Computed values

When benitoite-type BaTiGe₃O₉ (gap: G0W0) is calculated with the Bethe-Salpeter equation (on r2SCAN's bands), the BSE binding energy of the lowest singlet exciton is 1.501 eV, the energy separation from S_1 to the first bright excitonic state is 49 meV, the energy of the first non-dark singlet exciton relative to the lowest singlet is 49 meV, the total oscillator strength per unit volume of the lowest-energy bright exciton is 0.39 per nm³, the first bright exciton's oscillator strength in its most strongly absorbed polarisation is 1.2 per nm³ and the E(S_1) − E(T_1) is 225.5 meV.
When WOCl4 (space group I4) is calculated with the Bethe-Salpeter equation (on r2SCAN's bands), the BSE binding energy of the lowest singlet exciton is 1.319 eV, the energy separation from S_1 to the first bright excitonic state is 195 meV, the total oscillator strength per unit volume of the lowest-energy bright exciton is 1.99 per nm³ and the E(S_1) − E(T_1) is 844.1 meV.
When KGeBrCl2 (space group P21/m) is calculated with the Bethe-Salpeter equation (on r2SCAN's bands), the BSE binding energy of the lowest singlet exciton is 1.013 eV, the energy separation from S_1 to the first bright excitonic state is 31 meV, the energy of the first non-dark singlet exciton relative to the lowest singlet is 31 meV, the total oscillator strength per unit volume of the lowest-energy bright exciton is 4.67 per nm³, the first bright exciton's oscillator strength in its most strongly absorbed polarisation is 14.0 per nm³ and the E(S_1) − E(T_1) is 639.8 meV.
We ran the Bethe-Salpeter equation (on r2SCAN's bands) on cubic Cs₂TlBiF₆ (space group Fm3̄m) and found that its BSE binding energy of the lowest singlet exciton is 0.479 eV, its energy separation from S_1 to the first bright excitonic state is 0.000 meV, its total oscillator strength per unit volume of the lowest-energy bright exciton is 2.78 per nm³ and its first bright exciton's oscillator strength in its most strongly absorbed polarisation is 2.8 per nm³.
When cubic thallium(I) orthovanadate (space group I4̄3m) is calculated with the Bethe-Salpeter equation (on r2SCAN's bands), the BSE binding energy of the lowest singlet exciton is 0.287 eV, the energy separation from S_1 to the first bright excitonic state is 0.000 meV, the total oscillator strength per unit volume of the lowest-energy bright exciton is 8.58 per nm³, the first bright exciton's oscillator strength in its most strongly absorbed polarisation is 8.6 per nm³ and the E(S_1) − E(T_1) is 208.2 meV.
We ran the Bethe-Salpeter equation (on r2SCAN's bands) on tetragonal germanium disulfide (space group P4₂/nmc) and found that its BSE binding energy of the lowest singlet exciton is 0.245 eV.
We ran the Bethe-Salpeter equation (on r2SCAN's bands) on Cs2RbCoCl6 (space group Fm-3m) and found that its BSE binding energy of the lowest singlet exciton is 2.793 eV, its energy separation from S_1 to the first bright excitonic state is 1892 meV and its E(S_1) − E(T_1) is 626.1 meV.
When tetragonal CsLiBaH₄ (space group I4mm) is calculated with the Bethe-Salpeter equation (on r2SCAN's bands), the BSE binding energy of the lowest singlet exciton is 0.657 eV, the energy separation from S_1 to the first bright excitonic state is 23 meV, the total oscillator strength per unit volume of the lowest-energy bright exciton is 1.87 per nm³ and the first bright exciton's oscillator strength in its most strongly absorbed polarisation is 2.8 per nm³.
We ran the Bethe-Salpeter equation (on r2SCAN's bands) on monoclinic SnH₂·NH₃·H₂O (space group P2₁) and found that its BSE binding energy of the lowest singlet exciton is 0.921 eV, its energy separation from S_1 to the first bright excitonic state is 0.000 meV, its energy of the first non-dark singlet exciton relative to the lowest singlet is 0.000 meV, its total oscillator strength per unit volume of the lowest-energy bright exciton is 5.61 per nm³, its first bright exciton's oscillator strength in its most strongly absorbed polarisation is 16.8 per nm³ and its E(S_1) − E(T_1) is 179.8 meV.
When triclinic HgBeCl₃ (space group P1̄) is calculated with the Bethe-Salpeter equation (on r2SCAN's bands), the BSE binding energy of the lowest singlet exciton is 0.973 eV, the energy separation from S_1 to the first bright excitonic state is 0.000 meV, the energy of the first non-dark singlet exciton relative to the lowest singlet is 0.000 meV, the total oscillator strength per unit volume of the lowest-energy bright exciton is 3.20 per nm³, the first bright exciton's oscillator strength in its most strongly absorbed polarisation is 9.6 per nm³ and the E(S_1) − E(T_1) is 672.0 meV.
When triclinic magnesium pyroborate (gap: G0W0) is calculated with the Bethe-Salpeter equation (on r2SCAN's bands), the BSE binding energy of the lowest singlet exciton is 1.516 eV, the energy separation from S_1 to the first bright excitonic state is 559 meV, the energy of the first non-dark singlet exciton relative to the lowest singlet is 4 meV, the total oscillator strength per unit volume of the lowest-energy bright exciton is 0.68 per nm³, the first bright exciton's oscillator strength in its most strongly absorbed polarisation is 2.0 per nm³ and the E(S_1) − E(T_1) is 199.7 meV.
We ran the Bethe-Salpeter equation (on r2SCAN's bands) on orthorhombic Cs₂GeP₂O₇ (space group Pba2) (gap: G0W0) and found that its BSE binding energy of the lowest singlet exciton is 1.121 eV, its energy separation from S_1 to the first bright excitonic state is 280 meV, its energy of the first non-dark singlet exciton relative to the lowest singlet is 280 meV, its total oscillator strength per unit volume of the lowest-energy bright exciton is 0.90 per nm³, its first bright exciton's oscillator strength in its most strongly absorbed polarisation is 2.7 per nm³ and its E(S_1) − E(T_1) is 1101.7 meV.